We ran PBE on Cu2GaAlO4 [P-3m1] (remark: doubtful) and found that its hole mass (harmonic mean over directions) is 4.228 m_e.